DFT results

Calculations on the Cl dissociation step SiClN(C(CH<sub>3</sub>)(NCH(CH<sub>3</sub>)<sub>2</sub>))(CH(CH<sub>3</sub>)<sub>2</sub>)(ad) → SiN(C(CH<sub>3</sub>)(NCH(CH<sub>3</sub>)<sub>2</sub>))(CH(CH<sub>3</sub>)<sub>2</sub>)(ad) + Cl(ad) on the Co/Si-terminated CoSi<sub>2</sub>(110) slab with optB88-vdW//rev-vdW-DF2 (remark: the same calculation in rev-vdW-DF2 missed its lab check; an earlier saddle may be higher; no saddle was found on the path) yield a barrier along the proposed path, relative to the adsorbed reactant of 0.54 eV.

Calculations on HCOOH* → COOH* + H* on Rh(211) at a MeCp precoverage of 1.7 nm⁻² (1.78 nm² cell) with r2SCAN+rVV10//rev-vdW-DF2 (remark: the same calculation in rev-vdW-DF2 missed its lab check on clean surfaces' barriers; the layer has a lower arrangement that the search missed; no saddle, as the path falls straight to the products; the slab's lower magnetic state isn't used; the top lies below the separated reactants or products) yield a barrier along the proposed path, relative to the adsorbed reactant of -0.02 eV and a maximum energy along the proposed path relative to the separately adsorbed products of 0.83 eV.

With RPBE//rev-vdW-DF2, we obtain for the surface reaction SiH<sub>2</sub>I<sub>2</sub>_ad → SiHI<sub>2</sub>_ad + H_ad on Si-terminated WSi<sub>2</sub>(112) (tetragonal phase) in the presence of 8.0 coadsorbed Cl per nm² (1.24 nm² cell) (remark: the surface itself rearranges; the layer rearranges into a lower form than its reference; the layer has a lower arrangement that the search missed; counts from the reactant's rearranged layer; the top may be too high, as its layer is in a higher form than the reactant's; may include a further rebuilding of the surface; no saddle was found on the path; the reactant is unbound in this method, so this means little) a barrier along the proposed path, relative to the adsorbed reactant of 2.12 eV.

Calculations on the step Ir(cyclo-CCH<sub>2</sub>CH<sub>2</sub>CHCHCH<sub>2</sub>CH<sub>2</sub>CH)(MeCp)* → Ir(MeCp)* + cyclo-CCH<sub>2</sub>CH<sub>2</sub>CHCHCH<sub>2</sub>CH<sub>2</sub>CH* on Ir(100) with r2SCAN+rVV10//rev-vdW-DF2 (remark: the same calculation in rev-vdW-DF2 missed its lab check; an adsorbate's ring lies on the surface, and has nearly left its metal; a much lower path may exist; no saddle, and the path may rise further) yield a barrier along the proposed path, relative to the adsorbed reactant of 1.08 eV.

Calculations on the elementary step Al(CH<sub>3</sub>)<sub>3</sub>* ⟶ Al(CH<sub>3</sub>)<sub>2</sub>* + CH<sub>3</sub>* on Al<sub>3</sub>Ti(110) (Al termination) precovered with 3.6 N(CH<sub>3</sub>)<sub>2</sub>/nm² (1.4 nm² cell) with optB88-vdW//rev-vdW-DF2 (remark: the same calculation in rev-vdW-DF2 missed its lab check on clean surfaces' barriers; an adsorbed state may be short-lived; it may split as it lands; the layer rearranges into a higher form than its reference, and a lower one may exist; the barrier may be far too high, as the top wasn't joined to the reactant; no saddle, as the path falls straight to the products; further bonds break past the saddle) yield a barrier along the proposed path, relative to the adsorbed reactant of 1.05 eV.

Calculations on O<sub>3</sub>* → O<sub>2</sub>* + O* on Ru(0001) precovered with 5.9 Cl/nm² (1.02 nm² cell) with rev-vdW-DF2 (remark: this method missed its lab check on clean surfaces' barriers; an adsorbed state may be short-lived; it may split as it lands; no saddle, as the path falls straight to the products; the top lies below the separated reactants or products) yield a barrier along the proposed path, relative to the adsorbed reactant of -0.07 eV.